Formula & Space group & Theory & Computed smallest direct gap [eV] \\
\hline
MgSn$_4$S$_5$ & I4/m, tetragonal & hybrid DFT (HSE06) & 1.171 \\